DFT results

ZrTa4Nb3N8 [P3m1], sulfur atom occupying a nitrogen lattice site (site 6 of 8), with 12.5% sulfur | WC | N(E) within ~0.4 eV of EF 0.358 states/eV per atom